Relaxed structures from a DFT study of interstitial Ar in GaAlSb2 (P-4m2)

They can include metastable forms and reference structures, such as a clean host or a free molecule. Learned potentials proposed many of the starting structures, and made any amorphous part.

A periodic cell (Al12ArGa12Sb24), relaxed in r2SCAN+rVV10:
49
Lattice="-4.3383 -8.6766 -6.1288 4.3383 -8.6766 6.1288 -8.6766 4.3383 6.1288" pbc="T T T"
Al -6.525 -6.518 -3.081
Al -2.164 -10.931 -2.988
Al -2.165 -6.419 -2.999
Sb -6.407 -4.332 -1.589
Sb -2.184 -13.077 -1.48
Sb -6.474 -8.685 -1.543
Sb -2.15 -4.279 -1.478
Sb -2.155 -8.667 -1.432
Ga -8.55 -4.346 -0.089
Ga -0.009 -13.001 0.005
Ga -8.635 -8.695 -0.016
Ga -4.336 -8.673 0.036
Ga -4.317 -4.331 0.032
Sb -0.045 -15.149 1.507
Sb -4.342 -10.855 1.526
Sb 0.002 -10.841 1.507
Sb -8.609 -6.569 1.522
Sb -4.329 -6.502 1.541
Sb 0.011 -6.501 1.525
Sb -4.343 -2.162 1.535
Sb -0.047 -2.22 1.524
Sb -8.615 -2.118 1.514
Ar -10.836 -4.344 1.557
Al -6.517 -10.847 3.046
Al -2.161 -10.824 3.045
Al -6.484 -6.523 3.092
Al -2.153 -6.496 3.064
Al -2.183 -2.193 3.074
Al -6.491 -2.138 3.086
Sb -6.51 -13.032 4.52
Sb 2.07 -8.68 4.529
Sb -6.516 -8.697 4.61
Sb -2.184 -8.666 4.585
Sb -6.515 -4.33 4.594
Sb -2.187 -4.348 4.618
Sb -6.49 0.016 4.623
Ga 4.215 -8.689 6.027
Ga -4.339 -8.662 6.115
Ga -0.036 -8.688 6.126
Ga -0.027 -4.35 6.146
Ga -4.359 -4.347 6.129
Ga -8.656 -0.017 6.139
Ga -8.652 -4.326 6.158
Sb -4.359 -6.514 7.636
Sb -0.021 -6.527 7.645
Sb -4.337 -2.176 7.632
Al -6.519 -6.52 9.173
Al -2.191 -6.532 9.163
Al -6.5 -2.16 9.171

A periodic cell (Al12ArGa12Sb24, charge -2), relaxed in r2SCAN+rVV10 with forces of up to 0.12 eV/Å left:
49
Lattice="-4.3383 -8.6766 -6.1288 4.3383 -8.6766 6.1288 -8.6766 4.3383 6.1288" pbc="T T T"
Al -2.182 -10.855 -3.056
Al -6.703 -6.484 -2.951
Al -2.187 -6.487 -3.033
Sb -2.115 -8.674 -1.553
Sb -2.197 -13.025 -1.533
Sb -6.508 -8.699 -1.528
Sb -6.533 -4.313 -1.469
Sb -2.148 -4.312 -1.539
Ga -0.016 -13.019 -0.004
Ga -8.634 -8.676 0.048
Ga -4.281 -8.686 -0.013
Ga -8.688 -4.314 0.046
Ga -4.305 -4.325 -0.025
Ga -0.003 -4.342 0.015
Ga 0.016 -8.706 0.062
Ga -12.916 -4.323 0.057
Sb -4.344 -10.876 1.5
Sb -8.701 -6.495 1.536
Sb -4.31 -6.476 1.476
Sb -0.009 -6.507 1.528
Sb -4.311 -2.189 1.519
Sb -0.008 -2.203 1.536
Sb -0.057 -10.887 1.561
Sb -0.211 -15.125 1.733
Sb -8.537 -2.129 1.682
Al -6.476 -6.295 2.948
Al -6.503 -10.855 2.996
Al -2.211 -10.854 3.087
Al 2.141 -10.832 3.052
Al -2.175 -6.492 3.061
Al 2.148 -6.536 3.088
Al -2.154 -2.186 3.06
Al -6.373 -2.191 3.173
Sb -6.449 -13.174 4.382
Sb -6.523 -8.492 4.36
Sb -2.143 -8.666 4.581
Sb 2.244 -8.706 4.601
Sb -2.192 -4.338 4.601
Sb -6.467 -4.33 4.691
Sb -6.48 -0.016 4.65
Ga -4.348 -8.662 6.049
Ar -6.544 -10.812 6.093
Ga 0.077 -8.714 6.096
Ga -0.015 -4.35 6.118
Ga -4.288 -4.349 6.205
Sb -4.401 -6.551 7.624
Sb -0.051 -6.545 7.598
Sb -4.377 -2.166 7.674
Al -2.212 -6.665 9.086

A periodic cell (Al12ArGa12Sb24, charge -1, atomic moments summing to 0.3 μB), relaxed in r2SCAN+rVV10 with forces of up to 0.10 eV/Å left:
49
Lattice="-4.3383 -8.6766 -6.1288 4.3383 -8.6766 6.1288 -8.6766 4.3383 6.1288" pbc="T T T"
Al -2.186 -10.836 -3.062
Ar -4.345 -8.674 -3.071
Al -6.537 -6.482 -3.07
Sb -2.208 -4.361 -1.565
Sb -2.178 -12.992 -1.543
Sb -6.514 -4.338 -1.523
Sb -6.715 -8.678 -1.409
Sb -1.953 -8.655 -1.408
Ga -4.315 -13.005 0.023
Ga -4.327 -8.669 0.022
Ga -8.667 -4.331 0.016
Ga -4.341 -4.349 -0.012
Sb -0.02 -14.988 1.38
Sb -0.031 -2.378 1.395
Sb -4.336 -10.844 1.531
Sb -8.693 -6.488 1.546
Sb -4.329 -6.489 1.519
Sb -4.347 -2.198 1.499
Sb -8.668 -2.148 1.505
Sb 0.013 -10.856 1.553
Sb 0.019 -6.498 1.566
Al -6.489 -6.472 3.048
Al -10.844 -2.161 3.028
Al -6.495 -2.204 3.044
Al -6.507 -10.853 3.061
Al -2.171 -10.859 3.074
Al -2.169 -6.496 3.075
Al 2.172 -6.511 3.11
Al -2.2 -2.201 3.069
Sb -6.483 -8.651 4.55
Sb -6.486 -13.016 4.583
Sb -2.164 -8.679 4.585
Sb 2.165 -8.694 4.588
Sb -6.431 -4.338 4.617
Sb -2.135 -4.346 4.616
Sb -6.55 -0.029 4.553
Ga -8.665 -8.533 6.026
Ga -8.723 -0.15 6.029
Ga -4.334 -8.671 6.108
Ga 0.006 -8.691 6.131
Ga -4.273 -4.351 6.161
Ga -4.507 -0.004 6.23
Ga -8.5 -4.333 6.255
Sb -4.338 -6.533 7.648
Sb -0.019 -6.51 7.634
Sb -4.363 -2.189 7.681
Al -6.494 -6.52 9.201
Al -2.173 -6.502 9.19
Ga -4.324 -4.348 12.243

A periodic cell (Al24ArGa24Sb48), relaxed in r2SCAN+rVV10:
97
Lattice="8.6766 0 -12.2576 4.3383 13.0149 -6.1288 8.6766 4.3383 12.2576" pbc="T T T"
Sb 10.842 8.661 -13.775
Sb 10.859 13.01 -13.793
Sb 15.184 13.014 -13.688
Ga 8.693 13.011 -12.271
Ga 13.006 8.671 -12.246
Ga 13.002 13.013 -12.226
Sb 8.616 2.233 -10.744
Sb 8.675 6.524 -10.73
Sb 13.021 6.512 -10.727
Sb 8.686 10.844 -10.75
Sb 13.027 10.835 -10.732
Sb 17.355 15.186 -10.736
Al 6.508 6.518 -9.19
Al 10.85 6.526 -9.203
Al 10.856 10.828 -9.217
Al 15.196 10.843 -9.193
Al 10.846 2.268 -9.124
Sb 6.504 4.348 -7.651
Sb 10.858 8.681 -7.663
Sb 15.196 8.68 -7.655
Sb 6.509 13.01 -7.739
Sb 10.953 13.017 -7.724
Sb 15.215 13.013 -7.659
Sb 10.853 4.413 -7.6
Sb 6.509 8.681 -7.647
Ga 8.813 13.019 -6.221
Ga 4.344 4.331 -6.129
Ga 8.666 4.342 -6.118
Ga 13.038 4.353 -6.11
Ga 8.697 8.648 -6.144
Ga 13.025 8.689 -6.142
Ga 13.06 13.018 -6.131
Ga 17.374 13.012 -6.132
Sb 4.349 2.164 -4.619
Sb 8.688 2.178 -4.605
Sb 4.339 6.487 -4.603
Sb 8.682 6.503 -4.602
Sb 13.009 6.531 -4.611
Sb 4.282 10.776 -4.613
Sb 8.745 10.782 -4.611
Sb 17.369 10.846 -4.609
Sb 13.037 10.851 -4.613
Ar 6.511 13.015 -4.571
Sb 13.031 15.182 -4.606
Sb 17.346 15.178 -4.608
Al 6.518 2.19 -3.085
Al 10.854 2.17 -3.062
Al 2.175 6.495 -3.06
Al 6.513 6.487 -3.074
Al 10.849 6.512 -3.06
Al 15.178 6.536 -3.088
Al 10.882 10.825 -3.059
Al 15.199 10.853 -3.075
Al 15.189 15.183 -3.062
Al 19.5 15.162 -3.057
Al 6.511 10.747 -2.995
Sb 15.082 4.344 -1.595
Sb 2.166 4.331 -1.52
Sb 6.512 4.336 -1.527
Sb 10.828 4.339 -1.528
Sb 6.514 8.601 -1.474
Sb 10.858 8.669 -1.509
Sb 15.177 8.69 -1.535
Sb 10.837 13.009 -1.535
Sb 15.182 13.013 -1.528
Ga 17.222 4.337 -0.093
Ga 8.672 4.334 0.003
Ga 12.976 4.334 0.005
Ga 4.349 4.369 -0.012
Ga 8.694 8.659 0.02
Ga 13.023 8.669 0.01
Ga 17.336 8.714 -0.013
Ga 8.69 13.006 0.03
Ga 13.005 13.005 -0.016
Ga 17.352 13.015 -0.004
Sb 4.405 2.235 1.522
Sb 8.678 6.492 1.537
Sb 13.001 6.5 1.528
Sb 8.69 10.829 1.532
Sb 13.021 10.844 1.52
Sb 13.01 15.17 1.507
Al 10.845 15.167 3.045
Al 15.186 15.165 3.03
Al 6.54 2.184 3.076
Al 6.511 6.508 3.072
Al 10.843 6.498 3.074
Al 15.159 6.52 3.071
Al 10.857 10.828 3.062
Sb 6.524 4.346 4.618
Sb 10.852 4.333 4.61
Sb 10.855 8.668 4.606
Sb 10.847 13.002 4.586
Ga 8.688 4.34 6.139
Ga 8.685 8.681 6.122
Ga 13.001 12.977 6.117
Sb 8.677 6.518 7.644
Al 10.851 6.519 9.164

A periodic cell (Al12ArGa12Sb24), relaxed in HSE06:
49
Lattice="-4.3383 -8.6766 -6.1288 4.3383 -8.6766 6.1288 -8.6766 4.3383 6.1288" pbc="T T T"
Al -6.522 -6.517 -3.08
Al -2.162 -10.93 -2.987
Al -2.165 -6.419 -3.002
Sb -6.405 -4.331 -1.595
Sb -2.187 -13.079 -1.487
Sb -6.478 -8.687 -1.55
Sb -2.153 -4.281 -1.485
Sb -2.154 -8.666 -1.438
Ga -8.552 -4.344 -0.091
Ga -0.011 -12.998 0.003
Ga -8.636 -8.697 -0.012
Ga -4.338 -8.671 0.034
Ga 0.024 -8.667 0.034
Ga -4.318 -4.333 0.037
Sb -0.046 -15.146 1.51
Sb -4.342 -10.853 1.529
Sb 0.004 -10.843 1.516
Sb -8.61 -6.566 1.526
Sb -4.327 -6.504 1.55
Sb 0.01 -6.498 1.529
Sb -4.344 -2.159 1.539
Sb -0.044 -2.222 1.532
Sb -8.612 -2.12 1.522
Ar -10.836 -4.344 1.557
Al -6.514 -10.846 3.047
Al -2.161 -10.825 3.042
Al -6.484 -6.524 3.089
Al -2.151 -6.496 3.065
Al -2.183 -2.193 3.071
Al -6.488 -2.138 3.087
Sb -6.514 -13.034 4.513
Sb 2.071 -8.678 4.524
Sb -6.515 -8.696 4.605
Sb -2.188 -8.668 4.578
Sb -6.518 -4.332 4.587
Sb -2.185 -4.347 4.612
Sb -6.489 0.018 4.617
Ga 4.215 -8.691 6.031
Ga -4.34 -8.664 6.119
Ga -0.038 -8.685 6.124
Ga -4.361 -4.345 6.127
Ga -8.658 -0.015 6.136
Ga -0.027 -4.352 6.15
Sb -4.359 -6.511 7.639
Sb -4.334 -2.179 7.64
Sb -0.018 -6.529 7.653
Al -6.517 -6.52 9.174
Al -2.191 -6.532 9.161
Al -6.5 -2.16 9.169

A periodic cell (Al12ArGa12Sb24, charge -2), relaxed in HSE06:
49
Lattice="-4.3383 -8.6766 -6.1288 4.3383 -8.6766 6.1288 -8.6766 4.3383 6.1288" pbc="T T T"
Al -2.179 -10.86 -3.056
Al -6.683 -6.485 -2.959
Al -2.186 -6.482 -3.022
Sb -2.125 -8.678 -1.559
Sb -2.201 -13.025 -1.536
Sb -6.519 -8.695 -1.529
Sb -6.526 -4.318 -1.484
Sb -2.153 -4.311 -1.533
Ga -0.027 -13.008 0.004
Ga -8.646 -8.675 0.049
Ga -4.293 -8.681 -0.017
Ga 0.016 -8.7 0.05
Ga -8.679 -4.319 0.036
Ga -4.311 -4.327 -0.013
Ga -0.004 -4.34 0.019
Ga -12.93 -4.336 0.053
Sb -4.341 -10.867 1.504
Sb -8.696 -6.493 1.541
Sb -4.31 -6.48 1.488
Sb -0.004 -6.507 1.533
Sb -4.31 -2.183 1.528
Sb -0.047 -10.872 1.565
Sb -0.01 -2.209 1.554
Sb -0.199 -15.12 1.735
Sb -8.545 -2.133 1.682
Al -6.5 -10.854 2.988
Al -6.476 -6.321 2.957
Al -2.205 -10.86 3.078
Al 2.149 -10.837 3.054
Al -2.171 -6.491 3.06
Al 2.155 -6.532 3.086
Al -2.155 -2.184 3.064
Al -6.383 -2.181 3.163
Sb -6.443 -13.169 4.372
Sb -6.519 -8.505 4.373
Sb -2.15 -8.671 4.566
Sb 2.225 -8.707 4.59
Sb -2.189 -4.338 4.597
Sb -6.484 -0.014 4.642
Sb -6.467 -4.328 4.664
Ar -6.547 -10.822 6.094
Ga -4.342 -8.655 6.059
Ga 0.062 -8.709 6.096
Ga -0.015 -4.352 6.128
Ga -4.294 -4.35 6.195
Sb -4.388 -6.544 7.638
Sb -0.041 -6.549 7.611
Sb -4.373 -2.168 7.672
Al -2.199 -6.655 9.092

A periodic cell (Al12ArGa12Sb24, charge -1, net moment 1 μB), relaxed in HSE06:
49
Lattice="-4.3383 -8.6766 -6.1288 4.3383 -8.6766 6.1288 -8.6766 4.3383 6.1288" pbc="T T T"
Al -2.178 -10.844 -3.063
Ar -4.344 -8.674 -3.073
Al -6.538 -6.476 -3.07
Sb -2.206 -4.359 -1.563
Sb -2.176 -12.994 -1.544
Sb -6.514 -4.334 -1.527
Sb -6.707 -8.678 -1.418
Sb -1.961 -8.659 -1.417
Ga -4.318 -13.009 0.022
Ga -4.327 -8.668 0.033
Ga -8.672 -4.332 0.008
Ga -4.342 -4.348 -0.006
Sb -0.017 -14.987 1.392
Sb -0.027 -2.377 1.406
Sb -4.335 -10.85 1.539
Sb -8.69 -6.492 1.545
Sb -4.327 -6.486 1.533
Sb -8.669 -2.153 1.509
Sb -4.348 -2.193 1.506
Sb 0.015 -10.852 1.554
Sb 0.021 -6.502 1.563
Al -6.491 -6.477 3.05
Al -10.839 -2.154 3.031
Al -6.497 -2.199 3.044
Al -2.167 -10.857 3.071
Al -6.506 -10.848 3.061
Al -2.162 -6.496 3.073
Al 2.171 -6.509 3.107
Al -2.202 -2.207 3.068
Sb -6.486 -13.017 4.567
Sb -6.488 -8.651 4.553
Sb -2.165 -8.677 4.581
Sb 2.164 -8.694 4.579
Sb -6.434 -4.336 4.606
Sb -2.141 -4.349 4.613
Sb -6.551 -0.03 4.555
Ga -8.669 -8.537 6.035
Ga -8.723 -0.143 6.037
Ga -4.335 -8.672 6.111
Ga 0.007 -8.689 6.127
Ga -8.507 -4.334 6.246
Ga -4.28 -4.347 6.159
Ga -4.496 -0.006 6.221
Sb -0.019 -6.512 7.641
Sb -4.34 -6.529 7.653
Sb -4.362 -2.185 7.687
Al -6.496 -6.521 9.2
Al -2.173 -6.507 9.188
Ga -4.322 -4.348 12.238

A periodic cell (Al12ArGa12Sb24), relaxed in DD-RSH-CAM:
49
Lattice="-4.3383 -8.6766 -6.1288 4.3383 -8.6766 6.1288 -8.6766 4.3383 6.1288" pbc="T T T"
Al -6.523 -6.517 -3.08
Al -2.162 -10.93 -2.987
Al -2.165 -6.419 -3.002
Sb -6.477 -8.687 -1.558
Sb -6.405 -4.331 -1.604
Sb -2.187 -13.079 -1.496
Sb -2.153 -4.281 -1.494
Sb -2.153 -8.666 -1.446
Ga -8.551 -4.344 -0.091
Ga -0.011 -12.999 0.003
Ga -8.636 -8.697 -0.012
Ga -4.338 -8.671 0.034
Ga 0.025 -8.667 0.034
Ga -4.318 -4.333 0.036
Sb -0.046 -15.147 1.519
Sb -4.343 -10.853 1.538
Sb 0.004 -10.843 1.525
Sb -8.61 -6.566 1.535
Sb 0.01 -6.498 1.538
Sb -4.344 -2.159 1.548
Sb -0.045 -2.222 1.541
Sb -8.612 -2.12 1.531
Sb -4.327 -6.504 1.558
Ar -10.836 -4.344 1.557
Al -6.515 -10.846 3.047
Al -2.161 -10.825 3.042
Al -6.484 -6.524 3.09
Al -2.151 -6.496 3.065
Al -2.183 -2.193 3.072
Al -6.489 -2.138 3.087
Sb -6.513 -13.034 4.504
Sb 2.071 -8.678 4.515
Sb -6.515 -8.696 4.596
Sb -2.187 -8.668 4.569
Sb -6.518 -4.332 4.579
Sb -2.185 -4.347 4.604
Sb -6.489 0.018 4.608
Ga 4.215 -8.691 6.031
Ga -4.34 -8.664 6.119
Ga -0.037 -8.685 6.124
Ga -4.361 -4.345 6.127
Ga -8.658 -0.015 6.137
Ga -0.027 -4.352 6.15
Sb -4.359 -6.511 7.648
Sb -4.335 -2.179 7.649
Sb -0.018 -6.529 7.662
Al -6.517 -6.52 9.174
Al -2.191 -6.532 9.161
Al -6.5 -2.16 9.169

A periodic cell (Al12ArGa12Sb24, charge -2), relaxed in DD-RSH-CAM:
49
Lattice="-4.3383 -8.6766 -6.1288 4.3383 -8.6766 6.1288 -8.6766 4.3383 6.1288" pbc="T T T"
Al -2.178 -10.858 -3.055
Al -6.685 -6.489 -2.958
Al -2.186 -6.485 -3.028
Sb -2.124 -8.677 -1.564
Sb -2.197 -13.025 -1.542
Sb -6.516 -8.698 -1.532
Sb -6.527 -4.317 -1.491
Sb -2.153 -4.312 -1.544
Ga -0.021 -13.008 0.003
Ga -4.291 -8.682 -0.017
Ga -8.682 -4.314 0.036
Ga -4.309 -4.328 -0.015
Ga -0.004 -4.339 0.018
Ga -8.642 -8.675 0.052
Ga 0.016 -8.7 0.051
Ga -12.928 -4.338 0.053
Sb -4.343 -10.866 1.51
Sb -8.7 -6.489 1.544
Sb -4.31 -6.483 1.493
Sb -0.005 -6.506 1.539
Sb -4.313 -2.185 1.534
Sb -0.049 -10.872 1.571
Sb -0.009 -2.206 1.559
Sb -0.201 -15.128 1.734
Sb -8.542 -2.131 1.69
Al -6.503 -10.853 2.991
Al -6.478 -6.316 2.953
Al -2.207 -10.856 3.079
Al 2.147 -10.835 3.053
Al -2.171 -6.492 3.06
Al 2.154 -6.533 3.086
Al -2.156 -2.183 3.062
Al -6.381 -2.181 3.168
Sb -6.449 -13.171 4.37
Sb -6.522 -8.501 4.364
Sb -2.148 -8.67 4.564
Sb 2.23 -8.706 4.587
Sb -2.187 -4.337 4.588
Sb -6.481 -0.012 4.64
Sb -6.466 -4.33 4.663
Ar -6.546 -10.82 6.092
Ga -4.344 -8.659 6.058
Ga 0.065 -8.71 6.097
Ga -0.013 -4.351 6.127
Ga -4.29 -4.351 6.197
Sb -4.393 -6.548 7.642
Sb -0.043 -6.548 7.617
Sb -4.375 -2.169 7.68
Al -2.204 -6.659 9.091

A periodic cell (Al12ArGa12Sb24, charge -1, net moment 1 μB), relaxed in DD-RSH-CAM:
49
Lattice="-4.3383 -8.6766 -6.1288 4.3383 -8.6766 6.1288 -8.6766 4.3383 6.1288" pbc="T T T"
Al -2.184 -10.836 -3.061
Ar -4.345 -8.674 -3.071
Al -6.535 -6.481 -3.069
Sb -2.18 -12.993 -1.558
Sb -2.211 -4.363 -1.58
Sb -6.513 -4.337 -1.538
Sb -6.718 -8.68 -1.425
Sb -1.951 -8.654 -1.423
Ga -4.315 -13.007 0.026
Ga -4.329 -8.666 0.019
Ga -4.342 -4.351 -0.008
Ga -8.668 -4.329 0.014
Sb -0.021 -14.986 1.392
Sb -0.028 -2.38 1.412
Sb -4.337 -10.841 1.543
Sb -4.326 -6.491 1.537
Sb -8.666 -2.15 1.522
Sb -4.348 -2.195 1.512
Sb 0.016 -10.858 1.57
Sb -8.694 -6.486 1.558
Sb 0.018 -6.495 1.579
Al -6.489 -6.472 3.045
Al -10.844 -2.161 3.025
Al -6.493 -2.204 3.045
Al -6.505 -10.853 3.062
Al -2.171 -10.86 3.071
Al -2.167 -6.496 3.076
Al 2.172 -6.511 3.108
Al -2.2 -2.202 3.067
Sb -6.481 -8.65 4.536
Sb -6.549 -0.028 4.539
Sb -6.489 -13.018 4.568
Sb -2.166 -8.681 4.569
Sb 2.167 -8.693 4.573
Sb -6.434 -4.339 4.601
Sb -2.133 -4.345 4.602
Ga -8.667 -8.531 6.024
Ga -8.724 -0.148 6.027
Ga -4.335 -8.673 6.112
Ga 0.004 -8.689 6.129
Ga -8.663 4.326 6.119
Ga -4.275 -4.349 6.159
Ga -4.508 -0.006 6.234
Ga -8.5 -4.335 6.259
Sb -4.339 -6.53 7.661
Sb -0.017 -6.512 7.651
Sb -4.36 -2.191 7.698
Al -6.492 -6.519 9.202
Al -2.173 -6.502 9.188
